Computed values

When CdZnTeS in P3m1, No. 156 (temperature: 300) is calculated with Boltzmann equation in r2SCAN, the r2SCAN direction-averaged lattice thermal conductivity κL at 300 K is 10.6 W/m-K, the smallest principal value of the lattice thermal conductivity tensor at 300 K from the Boltzmann transport equation with r²SCAN is 9.04 W/m-K, the anisotropy factor κ_lat(max)/κ_lat(min) at T = 300 K from the BTE with the r2SCAN meta-GGA is 1.26, the mean ratio of phonon line width to phonon frequency at 300 K (DFT-BTE, r2SCAN) is 1.08 % and the ratio of coherence conductivity κc to total lattice thermal conductivity κL at 300 K (BTE with the r2SCAN functional) is 0.32 %.
We ran r2SCAN+U on TlFeO2 in R3m, No. 160 and found that its volume is 13.6 Å³/atom.
When NaMgN in P4/nmm is calculated with r²SCAN, the total magnetic moment per atom is 0.00 μB/atom.
When FeNiSb6 in C2/m is calculated with r²SCAN, the volume is 23.5 Å³/atom.
When Sr18NiTi8O36 in Fmmm is calculated with r²SCAN, the total magnetic moment per atom is 0.00 μB/atom.
We ran r²SCAN on Y3As2Se in Immm, No. 71 and found that its formation enthalpy is -1.95 eV atom⁻¹.
When CaHgO2 in R-3m, No. 166 (temperature: 300) is calculated with Boltzmann equation in PET-MAD, on a structure that the potential relaxed and DFT didn't, the coherence fraction κC/κL at 300 K (MLIP, BTE) is 1.23 %, the fraction of the scattering of heat-carrying phonons arising from four-phonon (4ph) processes at 300 K in a Boltzmann transport calculation with a machine learning interatomic potential (MLIP) is 7.3 %, the thermal-conductivity-weighted median phonon mean free path at 300 K from the BTE with a machine-learning interatomic potential is 34.0 nm, the κ_lat (a axis, 300 K, MLIP-BTE) is 11.79 W/m-K, the κ_lat along the b axis at 300 K from the phonon Boltzmann equation with a machine-learned potential is 11.79 W/m-K and the lattice thermal conductivity along the c axis at 300 K (BTE, MLIP) is 16.41 W/m-K.
When InGaAl2Sb4 in I-4, No. 82 (temperature: 300) is calculated with r2SCAN+rVV10, the highest principal lattice thermal conductivity (LTC) at 300 K from an r2SCAN phonon BTE calculation is 19.64 W/m-K, the average lattice thermal conductivity κL at 300 K without isotope scattering (Boltzmann transport equation, r2SCAN) is 19.00 W/m-K, the four-phonon (4ph) share of scattering among the phonons responsible for heat transport at 300 K from the Peierls–Boltzmann equation in r2SCAN is 14.2 %, the phonon mean free path at 50% cumulative lattice thermal conductivity at 300 K (BTE, r2SCAN) is 599.6 nm, the r2SCAN phonon thermal conductivity in the a direction at 300 K from Boltzmann transport theory is 19.64 W/m-K and the κL along b at 300 K (r2SCAN, phonon BTE) is 19.64 W/m-K.
We ran anisotropic Eliashberg theory in r2SCAN on Mo5C2 in C2/c, No. 15 and found that its anisotropic Eliashberg Tc (r2SCAN) is 10.3 K.
When HfTaC2 in R-3m, No. 166 is calculated with GGA-PBEsol, the bulk modulus K is 298 GPa.
We ran r2SCAN+rVV10 on In3Br4 in Pm-3m, No. 221 and found that its plasma energy along the a direction is 3.31 eV, its intraband plasma frequency for b-axis polarisation is 3.31 eV, its plasma frequency ωp along c is 3.31 eV and its maximum directional plasma frequency ωp,max is 3.31 eV.
We ran r²SCAN on Ca2Al2O5 in P-3m1, No. 164 and found that its volume is 11.8 Å³/atom.
When SrIn2S4 in Fddd, No. 70 is calculated with HSE, the formation enthalpy is -1.21 eV atom⁻¹.
When Mg2TaN3 in Cmc21 is calculated with DD-r2SCANH with spin-orbit coupling, the difference between the lowest direct and fundamental band gaps (E_dir − Eg) in DD-r2SCANH is 0.17 eV.
When Cu15Zn8GeS24 in P3m1 is calculated with r²SCAN, the density is 4.42 g/cm3, the energy relative to the most stable decomposition products is 26 meV atom⁻¹, the cohesive energy (E_coh) is 3.54 eV atom⁻¹ and the total density of states (TDOS) at EF is 0.54 per eV per atom.
We ran r²SCAN on Cd2ZnS3 in Imm2, No. 44 and found that its volume is 23.2 Å³/atom.
We ran r2SCANh on Sr6PbFe4O10Br4Cl2 in P-4m2, No. 115 and found that its calculated VBM–CBM gap is 2.41 eV.
When Sr8BiSb3Se2 in C2, No. 5 (carriers: both) is calculated with HSE, the HSE06 conduction-band effective mass in the light-mass direction is 0.14 m₀, the maximum eigenvalue of the electron effective mass tensor at the HSE06 level is 0.63 m₀, the density of states effective mass for electrons mde with the HSE06 hybrid functional is 0.28 m₀, the assured DOS mass md* for electrons from HSE06 is 0.28 m₀, the n-type Fermi surface complexity factor Nv*K* from HSE06 is 0.9 and the assured electron Fermi-surface complexity factor Nv*K* at the HSE06 level is 0.9.
We ran HSE on Sr2Zr7O16 in P-1, No. 2 and found that its calculated direct gap Eg^dir is 5.40 eV and its calculated band gap with SOC is 5.26 eV.
We ran r²SCAN on Ti2TaWC4 in P2/m, No. 10 and found that its density is 10.14 g/cm3, its energy relative to the most stable decomposition products is 63 meV atom⁻¹, its cohesive energy (E_coh) is 7.66 eV atom⁻¹ and its total density of states (TDOS) at EF is 0.32 per eV per atom.
We ran r²SCAN on the (0001) surface of Ca2Pt3O8 in R-3m and found that its surface energy per unit area is 0.95 J/m2.
When Bi3NbO7 in P21, No. 4 is calculated with HSE, the volume is 15.1 Å³/atom.
We ran r2SCAN with independent particles and HSE06's gap on Ge2O3Se in C2, No. 5 and found that its νd is 25.0, its polarization anisotropy of the absorption onset is 0.94 eV, its ion-clamped dielectric constant within the independent-particle approximation (IPA) is 3.66, its photovoltaic efficiency limit for an absorber thickness of 500 nm is 0.3 % and its abs. coeff. (589 nm) is 0.00 per μm.
We ran r²SCAN on Pr2MgNiO6 in P31c, No. 159 and found that its formation enthalpy is -2.71 eV atom⁻¹.
When IrPtSb3 in R-3, No. 148 is calculated with r²SCAN, the bulk modulus K is 122 GPa.
When Al2PN in I-42d, No. 122 (temperature: 300, grain: 20) is calculated with Boltzmann equation in r2SCAN, the direction-averaged lattice contribution to the thermal conductivity at 300 K from Boltzmann transport theory at the r2SCAN level is 69.97 W/m-K, the smallest principal value of the lattice thermal conductivity tensor at 300 K from the Boltzmann transport equation with r²SCAN is 66.84 W/m-K, the anisotropy factor κ_lat(max)/κ_lat(min) at T = 300 K from the BTE with the r2SCAN meta-GGA is 1.07, the mean ratio of phonon line width to phonon frequency at 300 K (DFT-BTE, r2SCAN) is 0.30 %, the ratio of coherence conductivity κc to total lattice thermal conductivity κL at 300 K (BTE with the r2SCAN functional) is 1.00 % and the average lattice thermal conductivity at 300 K for a grain size of 20 nm (r2SCAN) is 11.9 W/m-K.
We ran r²SCAN on MgZn4O5 in I-4 and found that its calculated VBM–CBM gap is 1.68 eV. In experiments on Zn0.8Mg0.2O (alloy, wurtzite, P63mc), the optical gap is 3.75 eV (film, 300 K, nominal composition, Mg fraction 0.1725 by EDX, Tauc plot of absorption).
We ran r²SCAN on Au5InSi in P4/mmm and found that its r.m.s. velocity on the Fermi surface is 11.61 10⁵ m/s, its plasma energy along the a direction is 7.75 eV, its intraband plasma frequency for b-axis polarisation is 7.75 eV and its plasma frequency ωp along c is 7.17 eV.
We ran r²SCAN on Nb3Be2Ga2Si2 in Immm and found that its density is 6.40 g/cm3, its energy relative to the most stable decomposition products is 21 meV atom⁻¹, its cohesive energy (E_coh) is 5.12 eV atom⁻¹ and its total density of states (TDOS) at EF is 0.25 per eV per atom.
When TiTaV2O5N in P1, No. 1 is calculated with r2SCAN+U, the shear elastic modulus is 87 GPa and the tensile modulus is 226 GPa.
When Se3S in P3121 (temperature: 600, bands: hse06, carriers: holes, doping: 19) is calculated with perturbation theory (r2SCAN), the electronic contribution to the dielectric constant as entered in AMSET is 6.8.
We ran r²SCAN on CsZn2GeP3 in Ama2 and found that its formation enthalpy is -0.39 eV atom⁻¹.